Crystal	Symmetry	Method	Calculated largest energy gap near the Fermi level [eV]	Calculated occupied-unoccupied gap [eV]
Zn2Mg3O5	R-3m, No. 166	DFT-r2SCAN	3.121	3.121